Computed values

Ti4AlGeN2 (P-6m2) / DFT (PBEsol) / volume: 13 Å^3/atom
Gd2SnS5 (Pbam) / PBEsol+SOC (remark: doubtful) / maximum atom-resolved spin moment: 6.727 Bohr magnetons / maximum absolute local orbital moment: 0.038 Bohr magnetons
Mg6Si2N (Fm-3m), (111) surface, 19.5 Å film / DFT-LDA / N(E) within ~0.2 eV of EF: 0.310 states/eV per atom
double perovskite Sr2InSbO6, neutral Sr on the Sb site, 40-atom cell / DFT (r2SCAN) / mean outward relaxation of the nearest neighbours around the defect: 0.256 Å / largest host-atom relaxation distance: 0.360 Å
SrInBF6 (P1), two-dimensional (2D) nanosheet, 1 layer / hybrid DFT (HSE06) (remark: doubtful) / harmonic average of the effective mass of holes over crystal directions: 2.129 m_0
Ir2AuSi2 (I4/mmm), (101) face, 6.9 Å film / DFT (r2SCAN) / N(E) within ~0.2 eV of EF: 0.379 states/eV per atom
CaYAuSn (F-43m), (110) face, 7.8 Å film / DFT (PBEsol) (remark: doubtful) / N(E) within ~0.2 eV of EF: 0.400 states/eV per atom
ordered Ta0.375Nb0.625 (P4/mmm), (110) face, 4.6 Å film / DFT (PBEsol) / surface formation energy: 2.4 J m-2